monoclinic Al₄PAs₂Sb (Cm) | PET-MAD-S 1.6+D3(BJ) (machine-learned potential) | elastic Debye temperature θD: 371.9 K